## trigonal Mn₂EuSb₂ (space group P3m1)
DFT-HSE06 results
remark: doubtful
calculated band gap: 0.64 eV

## LaZn3Al (space group I4mm)
DFT-HSE06 results
second-order elastic constant C33: 112.9 GPa
second-order elastic constant C44: 53.73 GPa
Poisson's ratio from the Hill-averaged bulk and shear moduli: 0.215
polycrystalline longitudinal elastic wave velocity vl: 4.772 km s⁻¹
transverse sound velocity vt of the polycrystalline aggregate: 2.875 km s⁻¹
elastic Debye temperature θD: 347.5 K

## rhombohedral ScLuSe₂ (space group R3m)
PET-MAD-S 1.6 (machine-learned potential) results
remark: without LO-TO splitting
highest-frequency Γ mode without LO–TO splitting: 239 cm⁻¹

## orthorhombic InCo₃Mg₂ (space group Cmmm), on the lattice of Mg2Rh3In
DFT-PBEsol results
remark: doubtful
net spin moment: 0.17 μ_B/atom

## orthorhombic AlPdPt₂ (space group Fmmm)
DFT-PBEsol results
volume: 14.4 Å³ per atom

## BaS2 (space group I4/mcm), +1.5% biaxial strain in the (001) plane, other dimensions held
DFT-r2SCAN results
average nearest-neighbor distance ⟨dNN⟩: 2.510 angstrom
smallest first-neighbour distance of sulfur: 2.111 angstrom
longest center-to-vertex distance in the S coordination polyhedron: 2.111 angstrom

## triclinic Ga₃AlPAs₂Sb (space group P1)
DFT-HSE06 results
volume: 23.7 Å³ per atom

## tetragonal HfTa₂C₂Si (space group I4mm)
PET-MAD-S 1.6 (machine-learned potential) results
B0: 189 GPa

## HfTi2GaB (space group P4/mmm)
DFT-HSE06 results
volume: 16.2 Å³ per atom

## monoclinic Zn₂AgCuRb₂Se₄ (space group C2/m)
DFT (LDA) results
remark: doubtful
hole eff. mass (directional harmonic avg.): 0.802 m₀

## LaYS2 (space group P4/mmm)
DFT-HSE06 results
density of states within about 0.2 eV of the Fermi energy: 0.437 states/eV per atom
mean Fermi velocity ⟨vF⟩: 8.430 10⁵ m/s
VRH shear modulus G: 44.90 GPa
Young's modulus (Voigt–Reuss–Hill average): 115.9 GPa
second-order elastic constant C11: 149.9 GPa
second-order elastic constant C12: 100.7 GPa

## Sn5C3Si2 (space group Cm)
DFT-HSE06 results
remark: doubtful: it includes the strain energy of another functional's geometry
enthalpy of formation: 0.70 eV per atom

## orthorhombic AgAl₅Ti₂ (space group Amm2)
DFT-HSE06 results
density of states within about 0.4 eV of the Fermi energy: 0.292 states/eV per atom
spin polarisation near the Fermi level: -7.54 %
highest Gamma-point phonon wavenumber of the calculated cell: 359.9 cm⁻¹
largest atomic spin magnetic moment: 0.586 μ_B
enthalpy of mixing ΔH_mix from the P63/mmc end members TiAg₃ and TiAl₃: -46.56 meV/atom

## trigonal AlCo₂Ge₂ (space group P3̄m1), +2% biaxial strain in the (0001) plane, other dimensions held
HSEsol+SOC results
calculated band gap: 0.00 eV

## Y4Pd3PtBi4 (space group P-43m)
DFT-PBEsol results
B0: 91 GPa

## GaAl3N3As (space group Pm)
DFT-r2SCAN results
mean nearest-neighbour (NN) distance of nitrogen for a coordination number of 4: 1.974 angstrom